Simulation summary

crystal	case	functional	remark	result
SiO₂(101) (α-cristobalite, 4.9 single silanols/nm²)	band of the Si-O stretch of OH bonded to Si (mixed with the motion of the slab's own bonds; the higher in wavenumber of 2 such; one mode per cell) at the reacting site after the step O-H* + SiMe2(NMe2)2 → O-SiMe(NMe2)2* + CH4, A_cell = 1.6 nm²	PBEsol	not checked against measurements; the product may have lower forms; rough, from few k-points	infrared intensity (per cell, summed over both in-plane directions) 34 km/mol
adsorbate-free Si(100) with tilted dimers in a p(2×2) arrangement	band of the umbrella of CH3 bonded to C (mixed with the wag of CH2 bonded to C and N; 5 modes per cell) at the reacting site after the step Hf(NEtMe)4 → Hf(NEtMe)3* + NEtMe*, A_cell = 1.2 nm²	PBEsol	not checked against measurements; the product may have lower forms	infrared intensity (per cell, field normal to the surface) 14 km/mol
clean AlN(10-10)	band of the bend of NH bonded to Al and N (one mode per cell) at the reacting site after the step N2H4(g) → N2H3* + H* (at two bonded surface atoms (bare Al and bare N)), A_cell = 1.2 nm²	r2SCAN+rVV10	not checked against measurements; the product may have lower forms	infrared intensity (per cell, field normal to the surface) 1.9 km/mol
β-Si₃N₄(0001) (NH₂: 6.0 nm⁻², NH: 6.0 nm⁻²)	band of the wag of NH2 bonded to two Si (one mode per cell) at the reacting site after the step N-H* + MoF6 → N-MoF5* + HF, A_cell = 1.5 nm²	PBEsol	not checked against measurements; the product may have lower forms	infrared intensity (per cell, field normal to the surface) 8.5 km/mol
otherwise hydrogen-covered germanium (110) face	band of the umbrella of GeH3 bonded to Ge (one mode per cell) at the reacting site after the step GeH4(g) → GeH3* + H* (at two bonded surface atoms (bare Ge and bare Ge)), A_cell = 1.4 nm²	rev-vdW-DF2	not checked against measurements; the product may have lower forms	infrared intensity (per cell, field normal to the surface) 82 km/mol
hydroxylated (1̄11)-oriented monoclinic HfO₂ surface with 2.3 × 10¹⁴ terminal and 2.3 × 10¹⁴ bridging OH per cm²	band of the torsion of OH bonded to Hf (mixed with the Hf-O stretch of OH bonded to Hf; one mode per cell) at the reacting site before the step O-H* + SiMe2(NMe2)2 → O-SiMe2(NMe2)* + HNMe2, A_cell = 1.3 nm²	PBEsol	not checked against measurements	infrared intensity (per cell, field normal to the surface) 39 km/mol
OH-terminated α-Al₂O₃(0001) with 15.3 bridging OH nm⁻²	band of the bend of CH bonded to two C and Hf (the 5th highest in wavenumber of 8 such; 2 modes per cell) at the reacting site after the step O-H* + Hf(MeCp)2Me(OMe) → O-Hf(MeCp)2(OMe)* + CH4, A_cell = 1.4 nm²	PBEsol	not checked against measurements; the product may have lower forms	infrared intensity (per cell, field normal to the surface) 1.7 km/mol
Cu(111) (clean)	band of the wag of CH2 bonded to C and S (mixed with the rock of CH3 bonded to C; one mode per cell) at the reacting site after the step EtSH → SEt* + H* (EtSH dissociates at a bond to H), A_cell = 0.9 nm²	rev-vdW-DF2	not checked against measurements; the product may have lower forms	infrared intensity (per cell, field normal to the surface) 13 km/mol